| crystal | symmetry | system | functional | remark | result |
|---|---|---|---|---|---|
| CaCu2Ga | R-3m | - | MACE-MPA-0 (machine-learned potential) | - | C44 13.60 GPa; isotropic Poisson ratio (VRH) 0.266; longitudinal wave velocity of the polycrystalline aggregate 4.070 km s⁻¹; polycrystalline transverse sound velocity 2.299 km s⁻¹; elastic Debye temperature θD 282.2 K |
| K2N2Cl | C2/m | +0.75% uniaxial strain along [100] | r2SCAN | - | N(E) within ~0.2 eV of EF 0.531 states/eV per atom; strain-induced change in total energy 0.067 meV per atom; axial stress under uniaxial loading (tensile positive) 0.155 GPa |
| Y8AsP3Sb4 | I4/mmm | - | LDA | doubtful: it includes the strain energy of another functional's geometry | formation energy -1.33 eV/atom |
| monoclinic Ag6 Al1 Y2 | C2/m | - | LDA | - | N(E) within ~0.2 eV of EF 0.499 states/eV per atom |
| hexagonal Hg1 Se1 Sn1 Te1 | P63mc | at a pressure of 4.5 GPa | r2SCAN+rVV10 | - | V/N 28.8 Å³ per atom |
| cubic Cr1 Rb3 Te4 | I-43m | (001) in-plane biaxial strain of -1% | r2SCAN | - | theoretical band-gap energy 0.00 eV |
| triclinic S3 Se1 Sn2 | P-1 | - | PBEsol0 | - | theoretical Eg (direct) 2.300 eV |
| Ag2CdSiS3Te | Cm | +2.4% biaxial strain in the (001) plane | HSE06 | - | theoretical Eg (direct) 1.641 eV; hole effective mass mh* harmonically averaged over directions 0.800 m0; strain-induced change in total energy 4.652 meV per atom; average in-plane stress (σxx + σyy)/2 (tensile > 0) 1.293 GPa |